Calculated properties

Task: estimate the PBEsol ΔSCF on r2SCAN+rVV10 geometries result for a C atom (bonded to 2 H, C and Ru) of intact adsorbed RuCpEt(CO)2 on Mo(110), with half a layer of O in threefold hollows (2×1) (coverage 0.89 per nm²) (remark: its lab check passed, but had no case like this).
Answer: binding energy E$_{b}$ of the carbon 1s level with respect to the Fermi energy after calibration to one experimental line 283.46 eV

Task: estimate the ωB97X-D3(BJ) result for gaseous Ru(OAc)2⁻ (doublet, anion of: bis(acetato)ruthenium).
Answer: Hirshfeld charge q(Ru) 0.03 e, Hirshfeld charge on each acetato ligand -0.51 e, net Hirshfeld spin population at the Ru site 0.97 and Hirshfeld spin population on each acetato ligand 0.01

Q: What does DFT (PBEsol) give for the band of the symmetric N-H stretch of weakly hydrogen-bonded NH2 bonded to Hf and Si (one mode per cell) at the reacting site before the step N-HfCl3* + NH3 → N-HfCl2(NH2)* + HCl (earlier: HfCl4 binds at N-H and loses Cl as HCl) on β-Si3N4(0001) with 6.0 NH2 and 6.0 NH per nm² (1.5 nm² cell) (remark: not checked against measurements; rough, from few k-points)?
A: The per-cell infrared absorption intensity summed over x and y in the surface plane is 200 km/mol.

Q: What does scalar-relativistic PBE0 give for a single gas-phase pair of neutral As and Ru atoms (lowest electronic state found, relative to the separate atoms) (remark: not checked against measurements)?
A: The E$_{int}$ at R = 0.7 Å is 667.0 eV, the E$_{int}$ at R = 0.8 Å is 408.4 eV, the E$_{int}$ at R = 0.9 Å is 257.0 eV, the E$_{int}$ at R = 1 Å is 162.9 eV, the E$_{int}$ at R = 1.1 Å is 102.2 eV and the E$_{int}$ at R = 1.2 Å is 62.86 eV.

Q: What does r2SCAN+rVV10//rev-vdW-DF2 give for the reaction N2* → 2 N* on Ir(211) precovered with 11.0 F per nm² (1.09 nm² cell) (remark: the same calculation in rev-vdW-DF2 missed its lab check on clean surfaces' barriers; the barrier may be too high, as the path starts above the reactants' lowest state; the layer rearranges into a higher form than its reference, and a lower one may exist)?
A: The E$_{TS}$ relative to the gas-phase reactant is 1.65 eV and the transition-state energy relative to that on the clean surface, both referenced to the gas phase is 1.29 eV.

Q: What does HSE06-D3//r2SCAN+rVV10 give for EtSH adsorbed on amorphous SiO2 with 4.1 Si-CH3 per nm² (coverage 0.69 per nm², intact) (remark: not checked against measurements; one small patch, and a learned potential made the glass)?
A: The binding energy to the surface (negative if bound) is -0.63 eV.

Q: What does DFT (r2SCAN) give for a Li interstitial in alpha-calcium difluoride (in the lowest form on its migration path) (remark: not checked against measurements)?
A: The V$_{rel}$ (q = +1, E$_{F}$ = VBM) is 4.2 Å^3 and the defect relaxation volume in charge state +1 at E$_{F}$ = E$_{CBM}$ is 14.9 Å^3.

Task: estimate the r2SCAN+rVV10 result for a (111)-cut slab of cubic ZrO$_{2}$ (P$\bar{4}$3m) with 5 cationic layers and vacuum on both sides (with 4 H2O taken up on each face per 45 Å² cell) (remark: not checked against measurements; the film left that phase as it relaxed, and what it became depends on the search; some molecules are loosely bound and turn easily; sensitive to the arrangement of H).
Answer: cation interlayer relaxation Δd_1,2 vs. bulk (counted from the higher-E$_{vac}$ surface) 2.6 %, cation interlayer relaxation Δd_2,3 vs. bulk (counted from the higher-E$_{vac}$ surface) 1.7 %, cation interlayer relaxation Δd_3,4 vs. bulk (counted from the higher-E$_{vac}$ surface) 1.6 % and cation interlayer relaxation Δd_4,5 vs. bulk (counted from the higher-E$_{vac}$ surface) 2.4 %

Task: estimate the ωB97M-V//ωB97X-D3(BJ) result for the dipolar dissociation (DD) channel e + (CF$_{3}$CO)$_{2}$O → F⁻ + [CF$_{3}$C(O)OC(O)CF$_{2}$]⁺ + e (gas phase, rearranged cation) (parent molecule: trifluoroacetic anhydride) (remark: not checked against measurements).
Answer: thermodynamic threshold energy at 0 K 9.58 eV

Task: estimate the vdW-DF2 result for CH3F adsorbed on Ru(0001), with a full layer of H in fcc hollows (coverage 0.99 per nm², intact) (remark: not checked against measurements).
Answer: binding energy to the surface (negative if bound) -0.19 eV

Q: What does transition-state theory on rev-vdW-DF2//r2SCAN+rVV10 give for bis(cyclopentadienyl)cobalt adsorbed on amorphous Al2O3 with 7.2 OH per nm² (1.11 nm² cell, gas at 10 Pa) (remark: not checked against measurements; one patch of a glass that a learned potential made; the slab has a lower form)?
A: The log10 of the equilibrium fractional coverage by the intact molecule at 250 °C, ignoring reactions is -6.4.

Task: estimate the r2SCAN with semicore states result for a Zn atom (bonded to 4 O at 1.91 to 2.05 Å) in a-In–Ga–Zn–O with cation ratio In:Ga:Zn = 5:1:6 (defect-free, quenched sample 3) (remark: such values missed their lab check; a learned potential made the glass).
Answer: zinc-67 quadrupolar coupling C_Q -20.4 MHz

Q: What does r2SCAN+rVV10 give for rock salt Al0.67Sc0.33N with Mg on 8.33% of the cation sites and O on 8.33% of the anion sites (stress-free, one quasi-random Al28Sc16Mg4N44O4 cell)?
A: The CN_eff(Al) is 5.8, the mean bond length around Al is 2.069 Å, the CN_eff(Sc) is 5.9, the mean bond length around Sc is 2.159 Å, the CN_eff(Mg) is 5.9 and the mean bond length around Mg is 2.141 Å.

Task: estimate the DFT (r2SCAN) result for the Σ57 (227)[1-10] symmetric tilt grain boundary in fcc Rh (remark: not checked against measurements; the cut leaves faces that lie above the crystal's plain ones).
Answer: separation energy 4.62 J/m2

Q: What does r2SCAN+rVV10 give for InCl$_{3}$ adsorption on OH- and H-covered Si(100)-2×1, one OH and one H per dimer, all OH on the same side of the row (coverage 0.85 per nm², intact)?
A: The surface distortion energy is 0.27 eV, the energy cost of distorting the adsorbate from its free geometry to its adsorbed geometry is 0.19 eV, the adsorbate-surface interaction energy E$_{int}$ at the adsorbed geometry is -1.95 eV, the nonlocal dispersion contribution to the adsorption energy is -0.33 eV, the zero-point energy change upon adsorption (ΔZPE) is 0.02 eV and the highest normal-mode wavenumber of the adsorbate in the harmonic approximation is 380 cm-1.

Q: What does r2SCAN+rVV10//rev-vdW-DF2 give for SiHI/MoSi$_{2}$(10$\bar{1}$1) (hexagonal phase, Si termination) (remark: the same calculation in rev-vdW-DF2 missed its lab check; the surface itself rearranges; some starts fell apart, so it may be short-lived)?
A: The formation energy w.r.t. SiH$_{4}$(g) + HI(g) + H$_{2}$(g) is -1.90 eV.

Q: What does DFT (r2SCAN) give for Cu2SnTe3 (space group Imm2) (r2SCAN structure, axes a < c < b) (remark: without dispersion, so weakly bound layers or chains may lie too far apart; its Fermi surface is small, so slight doping could change this greatly; it has a gap, or nearly one, in some functional, so may be no metal)?
A: The average Fermi velocity is 3.77 ×10⁵ m/s.

Q: What does scalar-relativistic MP2 give for a single gas-phase pair of neutral Ta and Tl atoms (lowest electronic state found, relative to the separate atoms) (remark: not checked against measurements)?
A: The E$_{int}$ at R = 0.9 Å is 535.3 eV, the E$_{int}$ at R = 1 Å is 331.2 eV and the E$_{int}$ at R = 1.1 Å is 210.4 eV.

Task: estimate the DFT (r2SCAN) result for interstitial oxygen in amorphous InGaZnO$_{4}$ quenched at 270 K/ps (at a site where it rests at charge 0 as a peroxide ion, with O bonded to Zn at 2.02 Å, Ga at 2.06 Å, and O bonded to Ga at 1.98 Å, Zn at 2.03 Å) (remark: a learned potential made the glass; not checked against measurements, and a related check on crystals missed; one site in one model; includes a lasting rearrangement of the glass).
Answer: transition level ε(0/−2) measured from the VBM 0.49 eV

Task: estimate the harmonic transition-state theory on RPBE//rev-vdW-DF2 result for Ta(CH$_{3}$)$_{2}$NCl$_{2}$* → Ta(CH$_{3}$)NCl$_{2}$* + CH$_{3}$* on the N-terminated ε-TaN(10$\bar{1}$1) surface.
Answer: base-10 logarithm of the forward reaction rate constant in s⁻¹ at 200 °C 9.8, base-10 logarithm of the forward reaction rate constant in s⁻¹ at 300 °C 10.4, base-10 logarithm of the forward reaction rate constant in s⁻¹ at 400 °C 10.9 and base-10 logarithm of the per-site reverse rate constant in s⁻¹ at 300 °C and unit coverages -1.1

Task: estimate the r2SCAN+rVV10 result for the reaction H2O(g) → OH* + H* (dissociative adsorption; OH goes to the Al atom and H to the N atom) at two bonded surface atoms (bare Al and bare N) on clean AlN(11-20) (1.07 nm² cell).
Answer: zero-point vibrational energy (ZPVE) correction to the adsorption energy of the reactant before it reacts 0.11 eV

Q: What does transition-state theory on ωB97M-V//PBE0-D3(BJ) give for the gas-phase reaction WCp2H2 + H2O → WCp2H(OH) + H2 (remark: not checked against measurements; the barrier from the reactants' complex may be much higher)?
A: The base-10 logarithm of the per-molecule reaction rate in s⁻¹ at 200 °C and p(co-reactant) = 100 Pa is -21.3, the base-10 logarithm of the per-molecule reaction rate in s⁻¹ at 300 °C and p(co-reactant) = 100 Pa is -17.1 and the base-10 logarithm of the per-molecule reaction rate in s⁻¹ at 400 °C and p(co-reactant) = 100 Pa is -14.2.

Task: estimate the r2SCAN+rVV10 result for the reaction Si-N + HBr → Si-Br + H-N of one molecule with one Si-N bond in hydrogenated amorphous SiCN with 39 atomic percent hydrogen (simulated as Si$_{36}$N$_{22}$C$_{28}$H$_{54}$) (at one 1.77 Å bond picked as typical, with the attacked Si bonded to 3 N and 1 C, and the leaving N to 3 Si at angles of 118° and 122° to the bond) (remark: barely checked against measurements; the glass is a bond-switching model; probably about 0.2 eV too low, to judge by coupled cluster on molecules; the highest of 2 saddles).
Answer: energy of the transition state with respect to the separated reactants (free molecule and glass) 0.13 eV

Task: estimate the rev-vdW-DF2 result for Al-terminated Al$_{3}$Ta(110) with subsurface interstitial N (1.4 N atoms/nm², most stable site up to 2.15 Å deep) (remark: this method missed its lab check on pure metals).
Answer: E$_{abs}$(N) vs. NH$_{3}$(g) − 3/2 H$_{2}$(g) (exothermic if < 0) 0.90 eV and energy relative to the adsorbed state N* 0.94 eV

Q: What does DFT (r2SCAN) give for an In atom (bonded to 5 O; 2.59 Å from the defect) at interstitial H (charge +1; as a hydroxyl; nearest metals In at 2.4 Å, In at 2.6 Å, Ga at 2.6 Å, Ga at 2.6 Å and Zn at 2.7 Å) in amorphous In-Ga-Zn oxide (In:Ga:Zn = 3:2:1) (remark: such values missed their lab check, which had only other elements; a learned potential made the glass)?
A: The ¹¹⁵In nuclear quadrupole coupling constant (C_Q) is -215 MHz and the EFG asymmetry parameter η is 0.87.

Task: estimate the scalar-relativistic Hartree-Fock result for a single gas-phase pair of neutral La and W atoms (lowest electronic state found, head-on collision, by centre-of-mass energy) (remark: not checked against measurements).
Answer: internuclear separation at closest approach for E = 1000 eV 0.761 Å and internuclear separation at closest approach for E = 3000 eV 0.561 Å

Task: estimate the PBE0-D3(BJ)//ωB97X-D3(BJ) result for the gas-phase dissociative ionization e⁻ + TaCl2Br3 → TaClBr3⁺ + Cl + 2 e⁻ (remark: not checked against measurements).
Answer: thermodynamic threshold energy at 0 K 10.50 eV

Q: What does transition-state theory on r2SCAN+rVV10 give for the reaction Si-H* + SiHCl3 → Si-Cl* + SiH2Cl2 on Si0.5Ge0.5(100)-(2×1), with one H on each dimer atom (1.22 nm² cell, gas at 10 Pa) (remark: this method missed its lab check on sticking probabilities; one random arrangement of the alloy; with estimated vibrations)?
A: The log10(ν / s⁻¹) of the reaction out of the adsorbed state at 250 °C is 12.0 and the log10 of the first-order rate constant for reaction of the adsorbed species, in s⁻¹, at 250 °C is -2.7.

Q: What does DFT (r2SCAN) give for Ru at the Σ13 (510) symmetric tilt grain boundary about [001] in fcc Cu (one solute atom per 0.98 nm²) (remark: only its sign was checked against measurements)?
A: The solute-induced change in the work of separation per solute atom in the Rice-Wang model, lowest-energy site on either fracture surface (negative = embrittling) is 0.24 eV and the change in ideal work of separation per area, solute in its most stable free-surface site on either side is 0.04 J/m2.

Task: estimate the r2SCAN+rVV10 result for OH-terminated a-Ta$_{2}$O$_{5}$ with 3.1 HF/nm² adsorbed (rearranged structure) (1.27 nm² cell) (remark: one patch of a glass that a learned potential made).
Answer: E$_{HOMO}$ of the slab's top half (vs. vacuum level) -7.41 eV and E$_{CBM}$ − E$_{vac}$ for the slab's top half -3.48 eV

Task: estimate the PBEsol ΔSCF on r2SCAN+rVV10 geometries result for a Cl atom (in Cl2Sn; bonded to Sn) of reacted SnCl4 (split into Cl2Sn (on Ru) and 2 × Cl (on Al and Ru)) on pristine RuAl (110) facet (coverage 1.00 per nm²) (remark: not checked against measurements; other products may be lower; a charge-transfer final state, so the main line may lie higher).
Answer: Cl 2p3/2 core-level shift (CLS) from Cl bound to Sn in gas-phase SnCl$_{4}$ after conversion to the vacuum scale by adding the adsorbate-free surface's work function -3.40 eV

Q: What does r2SCAN+rVV10 give for one HCl molecule in organosilicate glass (SiCOH) with one methyl group to three Si (modelled as Si30C10O55H30) (at one cell's lowest site, centred 2.44 Å from the nearest atom of the undisturbed glass, closest contact H to O 1.92 Å, at rest) (remark: the glass is a bond-switching model)?
A: The highest harmonic vibrational wavenumber of the guest in the rigid glass is 2670 cm-1, the rigid-host harmonic frequency ω of guest mode 2 (in descending order of frequency) is 510 cm-1, the 3rd highest harmonic vibrational wavenumber of the guest in the rigid glass is 390 cm-1, the 4th highest harmonic normal-mode frequency of the gas species with the glass network fixed is 90 cm-1 and the 5th highest harmonic normal-mode frequency of the gas species with the glass network fixed is 80 cm-1.